Calculated properties

alpha-Mg2C3, (100) surface, slab thickness = 10.5 Å
functional: PBEsol+D3(BJ)
ionisation energy: 4.78 eV

Hf5NiSb3 (P63/mcm), neutral N interstitial, 36-atom cell
functional: MS1
density of states within about 0.4 eV of the Fermi energy: 0.551 states/eV per atom

GdAgSi (P-62m), (10-10) surface, slab thickness = 18.1 Å
functional: HSE06 hybrid DFT
magnetic moment: 2.35 μB/atom

ordered In0.75Al0.25As0.25Sb0.75 (Pmm2)
functional: DFT (PBEsol)
computed ε(lowest unoccupied) − ε(highest occupied): 0.000 eV

α-TiAu, Re_Ti, 1 out of 16
functional: r2SCAN+SOC
density of states within about 0.4 eV of the Fermi energy: 0.569 states/eV per atom

ordered In0.875Al0.125As0.625Sb0.375 (Pm), Si_As (site 1 of 5), 1 out of 10
functional: r2SCAN+rVV10
substitutional energy: 1.53 eV

CaCuBi, (110) film, about 9 Å thick, with Sr for the outermost Ca
functional: DFT (PBEsol)
computed bandgap: 0.00 eV

MoRu4Co (P-6m2), (11-20) surface, slab thickness = 4.0 Å
functional: r2SCAN meta-GGA
work function Φ: 4.22 eV